We ran r2SCAN+SOC on a (0 1 0)-oriented AlLa2Si surface [Amm2, orthorhombic] (6.7 Å thick) and found that its work function is 3.2 eV. We ran PBEsol on a (1 0 0)-oriented Rh2ScSi2 surface [I4/mmm, tetragonal] (5.9 Å thick) and found that its work function is 4.5 eV. We ran HSE06 on a (11-20)-oriented GeIrTi surface [P-6m2, hexagonal] (6.4 Å thick) and found that its work function is 4.4 eV. We ran PBEsol on a (1 1 0)-oriented PdTa2 surface [Fmmm, orthorhombic] (13.8 Å thick) and found that its work function is 4.3 eV. We ran PBEsol on a (1 1 0)-oriented Ni3SbSn2 surface [Cmcm, orthorhombic] (5.9 Å thick) and found that its work function is 4.5 eV. When a (1 1 0)-oriented Cu2V surface [I4/mmm, tetragonal] (8.8 Å thick) is calculated with AM05, the work function is 4.0 eV. When a (1 0 0)-oriented AlRh5 surface [Cmmm, orthorhombic] (11.3 Å thick) is calculated with HSE06, the work function is 4.9 eV. When a film with its surfaces parallel to the (10-10) planes of Ga3RhY2 (thickness: approx. 14 Å, indexing: ordered cell) is calculated with HSE06, the work function is 3.1 eV. When a film with its surfaces parallel to the (10-10) planes of Cl3CoK (thickness: approx. 12 Å, indexing: ordered cell) is calculated with SOGGA, the work function is 4.6 eV. When a (0 0 1)-oriented Ge6Ti2V surface [C222, orthorhombic] (13.4 Å thick) is calculated with PBEsol, the work function is 4.0 eV. We ran PBEsol on the (100) surface of Ti2In5 [P4/mbm] (5.0 Å film) and found that its work function is 3.9 eV. We ran PBEsol on the (11-20) surface of Sc2AsS [R-3m] (9.3 Å film) and found that its work function is 3.5 eV.